Computed values

* tetragonal KNi2Se2 in I4/mmm, Al at the Ni position (Al_Ni), on 1 of 10 sublattice sites: PET-OMat-S (machine-learned potential) energy of substitution -1.05 eV
* BN in F-43m, O substituting for N, 1 in 27: LDA (remark: doubtful: it includes the strain energy of another functional's geometry) energy of substitution 2.28 eV
* Tl3SbS3 in R3m, Te substituting for S, 1 in 12: SevenNet-l3i5 (machine-learned potential) energy of substitution 0.30 eV
* SiGe7 in P3m1, Sb substituting for Ge (site 5 of 7), 1 in 28: PBE (remark: doubtful: it includes the strain energy of another functional's geometry) energy of substitution 0.56 eV
* FeSi-type PtGa, Cd at the Ga position (Cd_Ga), on 1 of 16 sublattice sites: MACE-MPA-0 (machine-learned potential) energy of substitution 0.89 eV
* monoclinic ordered PbSn2Se1.5Te1.5 in P2/m, Bi at the Sn position (Bi_Sn) (site 2 of 2), on 1 of 8 sublattice sites: revTPSS (remark: doubtful: it includes the strain energy of another functional's geometry) energy of substitution 0.74 eV
* rhombohedral Ti4C3N in R-3m, B at the N position (B_N), on 1 of 4 sublattice sites: r2SCAN energy of substitution 2.93 eV
* rhombohedral ordered Mg0.5Hg0.5S in R3m, As at the S position (As_S) (next to 1 Hg and 3 Mg), on 1 of 14 sublattice sites: r2SCAN (remark: doubtful: it includes the strain energy of another functional's geometry) energy of substitution 3.01 eV
* tetragonal ordered Ge0.5SiSn0.5C in I-4m2, Bi at the Ge position (Bi_Ge), on 1 of 5 sublattice sites: r2SCAN energy of substitution 2.54 eV
* tetragonal SrCo2As2 in I4/mmm, Pt at the Co position (Pt_Co), on 1 of 10 sublattice sites: PBE energy of substitution -0.08 eV
* hexagonal ordered InGa0.5Al0.5O3 in P-6m2, Si at the Al position (Si_Al), on 1 of 4 sublattice sites: WC (remark: doubtful: it includes the strain energy of another functional's geometry) energy of substitution 1.92 eV
* tetragonal lithium nitridoborate (Li3BN2) in P4_2/mnm, Si at the B position (Si_B), on 1 of 4 sublattice sites: PET-OMat-S (machine-learned potential) energy of substitution 2.80 eV